Simulation summary

r2SCAN predicts that O substituting for N (next to 3 In and 1 Sc) in ScIn2AlGa2N6 (space group Cm) (1 in 18) has a lattice parameter along the a axis of 12.20 angstrom, a unit-cell edge length b of 3.331 angstrom, a cell parameter along the c axis of 7.992 angstrom, an average distance from the impurity site to the 4 nearest atoms of 2.145 angstrom and an atomic volume change ΔΩ/Ω0 of 0.605 %. PBEsol predicts that Mg2Cl3Br (space group P-6m2) (remark: without LO-TO splitting) has an ω_max(Γ) of 344 cm-1. vdW-DF-cx predicts that Sr2CuWO6 (space group I4/m) (remark: doubtful) has a ΔEf of -2.61 eV/atom. PBE gives Mg substituting for Ga (Mg_Ga) in orthorhombic ordered In0.625Ga0.25Al0.125Sb (space group Amm2, no. 38) (sublattice concentration 1/4) a calculated electronic gap between occupied and empty levels of 0.000 eV.